First-principles data

a regular C-C bond with added H and OH near the interface of SiO2 on the polar faces of 4H-SiC (model 4) (1.1 Å into the 4H-SiC from interface 1, the Si face, (0001), of 4H-SiC against SiO2) was studied in HSE06 (remark: one site in one model; the defect moves or rebonds away from this site; a lower structure may be missing; its depth differs with its charge; not checked against measurements), where its binding energy (positive if bound) relative to a free H atom and a free OH radical (charge +1 before and after) equals 4.86 eV.